HfW2TiSi4 (space group #6), aluminum-for-silicon substitution (Al_Si) (site 1 of 4), 1 in 16
functional: MACE-MPA-0 (machine-learned potential)
remark: doubtful: it relaxed to a cell whose proportions differ from the given one's by over 8%
substitutional energy: -0.26 eV

D019 trititanium aluminide, mercury-for-aluminum substitution (Hg_Al), 1 in 12
functional: HSE
remark: doubtful: it includes the strain energy of another functional's geometry
substitutional energy: 1.30 eV

K3HWOS4 (space group #31), iodine-for-sulfur substitution (I_S) (site 2 of 3), 1 in 16
functional: r²SCAN
substitutional energy: 0.59 eV

Mg5Y3 (space group Cmmm), Ca substituting for Mg (site 3 of 3), 1 in 20
functional: r²SCAN
substitutional energy: 0.79 eV

silicon(IV) selenide (space group #14), rhenium-for-silicon substitution (Re_Si) (site 2 of 2), 1 in 8
functional: r²SCAN+D3(BJ)
substitutional energy: 2.65 eV

TlSbSe2 (space group #1), phosphorus-for-selenium substitution (P_Se) (site 1 of 8), 1 in 16
functional: GGA-PBEsol
substitutional energy: 1.44 eV

Sr5Pd2In (space group #69), lanthanum-for-strontium substitution (La_Sr) (3-fold site), 1 in 20
functional: GGA-PBEsol
substitutional energy: -0.03 eV

InGa6Sb7 (space group #1), boron-for-gallium substitution (B_Ga) (site 1 of 3), 1 in 12
functional: r²SCAN
substitutional energy: 1.78 eV

AgAsS (space group #62), bismuth-for-arsenic substitution (Bi_As), 1 in 8
functional: PET-OMat-S (machine-learned potential)
substitutional energy: 0.10 eV

PtAg3 (space group Pm-3m), Sb substituting for Ag, 1 in 24
functional: HSE
substitutional energy: -0.99 eV

magnesium orthovanadate (space group #64), platinum-for-magnesium substitution (Pt_Mg) (site 1 of 2), 1 in 6
functional: HSE
remark: doubtful: it includes the strain energy of another functional's geometry
substitutional energy: 7.17 eV

Zr2TiSe3Te3 (space group P3m1), P substituting for Se (site 3 of 3), 1 in 12
functional: HSE06+D3(BJ)
substitutional energy: 1.70 eV

Ta3Nb3Co7 (space group #160), tin-for-tantalum substitution (Sn_Ta) (16-fold site), 1 in 12
functional: HSE
remark: doubtful: it includes the strain energy of another functional's geometry
substitutional energy: -0.12 eV

BaRh3Ge2 (space group P6/mmm), La substituting for Ba, 1 in 6
functional: HSE
substitutional energy: -1.21 eV

Mg2CuGaSe4 (space group #121), iodine-for-selenium substitution (I_Se), 1 in 20
functional: GGA-PBEsol
substitutional energy: 1.29 eV

chalcopyrite magnesium silicon diphosphide (space group #122), sulfur-for-phosphorus substitution (S_P), 1 in 20
functional: r²SCAN
substitutional energy: 0.38 eV

In2AlN3 (space group P3m1), C substituting for N (site 2 of 6), 1 in 18
functional: DFT-LDA
remark: doubtful: it includes the strain energy of another functional's geometry
substitutional energy: 3.67 eV

Na3NbS2Se2 (space group #42), bismuth-for-selenium substitution (Bi_Se), 1 in 8
functional: GGA-PBEsol
substitutional energy: 3.03 eV

wolframite-type magnesium molybdate (space group #13), titanium-for-molybdenum substitution (Ti_Mo), 1 in 4
functional: r²SCAN
substitutional energy: 1.31 eV

YPt2Ge2 (space group #67), arsenic-for-germanium substitution (As_Ge) (4-fold site), 1 in 12
functional: HSE
remark: doubtful: it includes the strain energy of another functional's geometry
substitutional energy: 0.24 eV

TiVMo6 (space group #123), tin-for-vanadium substitution (Sn_V), 1 in 4
functional: GGA-PBEsol
substitutional energy: 1.30 eV

Rb2TiCl4Br2 (space group #139), selenium-for-chlorine substitution (Se_Cl), 1 in 16
functional: WC
remark: doubtful: it includes the strain energy of another functional's geometry
substitutional energy: 2.79 eV

Ti3RuPd4 (space group P4/mmm), Au substituting for Pd (next to 8 Pd, 1 Ru and 5 Ti), 1 in 16
functional: PET-OMAD-S (machine-learned potential)
substitutional energy: 0.23 eV

Y4SiSb2 (space group #122), arsenic-for-antimony substitution (As_Sb), 1 in 8
functional: r²SCAN+rVV10
substitutional energy: -0.53 eV